Calculated properties

According to DFT-PBE, germanium-site arsenic in tetragonal Si$_{2}$CGe in P-4m2, no. 115 (1 out of 8) has a lattice constant a of 3.484 Å, a lattice constant c of 5.093 Å, a mean distance from the doped site to its 4 nearest neighbours of 2.358 Å and a change in volume per atom of 0.180 %.

According to DFT-PBEsol, hexagonal Ni$_{2}$AsBi (11-20) in P-6m2, no. 187 (5.7 Å thick layer) has a surface energy of 1.03 J/m².

According to HSE06@PBE, a (010) thin film of zirconia (thickness ≈ 8 Å, Hf substituted for the outermost Zr) has a calculated band gap of 3.49 eV.

According to LAK, a (001)-oriented surface of strontianite (strontium carbonate) in Pnma, no. 62 (16.8 Å thick layer) has a calculated band gap of 4.44 eV.

According to PET-OMat-S (machine-learned potential), monoclinic AgLiSe in P2$_{1}$, no. 4 has a volume of 19.2 Å³ per atom.

At the DFT-PBE level, half-Heusler titanium cobalt antimonide (110) (12.5 Å thick layer) shows a surface energy of 1.73 J/m².

At the DFT-PBEsol level, rhombohedral ScHoSb$_{2}$ in R-3m, no. 166 shows a magnetic moment of 0.93 μB per atom.

At the DFT-PBEsol level, trigonal ZrHf$_{2}$CN$_{2}$ in P3m1, no. 156 shows a lattice constant a of 3.223 Å and a lattice constant c of 7.883 Å.

According to HSE06@PBE, the (11-20) surface of ZrSiC2 in P63mc (8.4 Å film) has a calculated band gap of 0.83 eV.

According to PBEsol+D3(BJ), a 2D slab of Bi$_{3}$SbTe$_{6}$ has an ionization energy of 5.33 eV.

According to PET-OMat-S (machine-learned potential), the (001) surface of Ru in Fm-3m (15.2 Å film) has a surface energy of 2.93 J/m².

At the DFT-PBE level, rhombohedral Ga$_{3}$B$_{2}$As$_{4}$Sb (11-20) in R3m, no. 160 (7.7 Å thick layer) shows a mean distance to the nearest neighbour of 2.283 Å, a distance between the film's outermost nuclei of 7.568 Å and a shortest distance between two atoms of 2.027 Å.

According to DFT-r2SCAN, monoclinic Ca$_{15}$Sr$_{2}$Ba in C2/m, no. 12 has a mean distance from Sr to its 12 nearest neighbours of 4.007 Å and a mean distance from Ba to its 12 nearest neighbours of 4.047 Å.

According to DFT (LDA), trigonal PbSiGe$_{2}$ in P3m1, no. 156 has a calculated band gap of 0.00 eV.

At the DFT (LDA) level, ScInN2 in C2/m shows a bulk modulus of 209 GPa.

According to DFT (LDA), silver-site lead in anti-CdI2-type silver oxide (1 out of 18) has a density of states within about 0.4 eV of the Fermi level of 0.484 states/eV per atom.

At the DFT-PBEsol level, trigonal Sn$_{4}$C$_{3}$Ge (11-20) in P3m1, no. 156 (9.4 Å thick layer) shows an electron affinity of 4.41 eV.

At the rev-vdW-DF2 level, a neutral P vacancy in TaNbAsP in Imm2 (36-atom cell) shows a density of states within about 0.4 eV of the Fermi level of 0.336 states/eV per atom.

According to PBE+D3(BJ), a 2D slab of 1T-tin diselenide in P-3m1, no. 164 (3-layer stack) has a cleavage energy of 0.38 J/m².

At the SevenNet-0+D3(BJ) (machine-learned potential) level, rhombohedral Al$_{2}$InScO$_{6}$ in R3, no. 146 shows a formation energy of -2.85 eV per atom.

At the DFT-PBE level, B2 PdAl (110) in Pm-3m, no. 221 (8.6 Å thick layer) shows a work function of 4.72 eV.

According to DFT-PBE, a cadmium atom occupying a gallium lattice site in ordered InGa0.5Al0.5O3 in P-6m2, no. 187 (site fraction 1/4) (remark: doubtful: it includes the strain energy of another functional's geometry) has a substitution energy of 3.86 eV.

At the DFT (LDA) level, a (0001) thin film of nickel (thickness ≈ 8 Å, Pd substituted for the outermost Ni) shows a magnetic moment of 0.43 μB per atom.

According to DFT-PBEsol, a (11-20) thin film of CdAu (thickness ≈ 8 Å, Li substituted for the outermost Cd) (remark: doubtful) has a density of states within about 0.2 eV of the Fermi level of 0.353 states/eV per atom.